Simulation summary

[r²SCAN+rVV10] monoclinic (P21/c) Hf0.5Zr0.5O2, clamped to the polar phase's (011) plane at +3% biaxial strain, in its own lowest orientation, one quasi-random Hf16Zr16O64 cell: effective coordination number of Hf = 6.8, average bond length of Hf = 2.132 Å, effective coordination number of Zr = 6.7, average bond length of Zr = 2.144 Å, effective coordination number of O = 3.4, average bond length of O = 2.135 Å